Calculated properties

Q: What does r2SCAN+D3(BJ) give for a Cl substitutional on Se (next to 4 Cd and 2 Mg) in Mg2SnCdSe4 (space group P4/mmm) (25% Cl doping)?
A: The density of states within about 0.4 eV of the Fermi level is 0.229 states/eV per atom.

Task: estimate the DFT-r2SCAN result for a sheet of ZrSnSe4.
Answer: density of states within about 0.4 eV of the Fermi level 0.146 states/eV per atom

Q: What does DFT-r2SCAN give for Zr3RuW2Si3 (space group Amm2)?
A: The density of states within about 0.4 eV of the Fermi level is 0.535 states/eV per atom, the spin polarisation near the Fermi level is 1.96 % and the largest spin moment on one atom is 0.209 μB.

Task: estimate the rev-vdW-DF2 result for a neutral Fe vacancy in LaFe4P12 (space group Im-3) (34-atom cell).
Answer: density of states within about 0.4 eV of the Fermi level 0.223 states/eV per atom

Task: estimate the optB88-vdW result for NbSSe (space group Pm) (remark: doubtful).
Answer: density of states within about 0.4 eV of the Fermi level 0.649 states/eV per atom

Task: estimate the PBE+D3 result for an In substitutional on Sn in SnPbGe2 (space group Pmm2) (12.5% In doping).
Answer: density of states within about 0.4 eV of the Fermi level 0.233 states/eV per atom

Task: estimate the DFT-PBEsol result for CoPtSi4 (space group R-3m).
Answer: density of states within about 0.4 eV of the Fermi level 0.202 states/eV per atom

Task: estimate the DFT (LDA) result for Mo3ReS4Te4 (space group Pm).
Answer: density of states within about 0.4 eV of the Fermi level 0.248 states/eV per atom

Task: estimate the DFT (LDA) result for neutral antisite Ag on the Al sublattice in AgAlTe2 (silver aluminium telluride) (space group R-3m) (52 atoms per supercell).
Answer: density of states within about 0.4 eV of the Fermi level 0.390 states/eV per atom

Task: estimate the SCAN result for Ta3W3Al2 (space group R32) (remark: doubtful).
Answer: density of states within about 0.4 eV of the Fermi level 0.711 states/eV per atom

Task: estimate the TPSS result for Rb2KVF6 (space group Fm-3m) (remark: doubtful).
Answer: density of states within about 0.4 eV of the Fermi level 0.384 states/eV per atom and spin polarisation near the Fermi level 100 %

Task: estimate the DFT-PBE result for Nb3Sb (space group P42/mmc) (biaxially strained by -2.4% in the (001) plane).
Answer: density of states within about 0.4 eV of the Fermi level 0.544 states/eV per atom

Task: estimate the DFT-PBEsol result for a Zr substitutional on Hf in C11b Hf2Cu (substitution level 1/18).
Answer: density of states within about 0.4 eV of the Fermi level 0.608 states/eV per atom

Task: estimate the DFT-PBEsol result for a neutral vacancy on the Al sublattice (site 1 of 4) in Ta3Al5 (space group Pmmm) (32 atoms per supercell).
Answer: density of states within about 0.4 eV of the Fermi level 0.495 states/eV per atom

Task: estimate the DFT-PBEsol result for Eu2AgCuP2 (space group P-6m2).
Answer: density of states within about 0.4 eV of the Fermi level 1.167 states/eV per atom, spin polarisation near the Fermi level 81.36 % and largest spin moment on one atom 6.548 μB

Q: What does AM05 give for H substituting for O (next to 1 Ru and 1 Ti) in Ba2TiRuO6 (space group P4/mmm) (16.7% H)?
A: The density of states within about 0.4 eV of the Fermi level is 0.296 states/eV per atom, the spin polarisation near the Fermi level is -3.70 %, the net spin moment of the cell is 0.197 μB and the largest spin moment on one atom is 0.076 μB.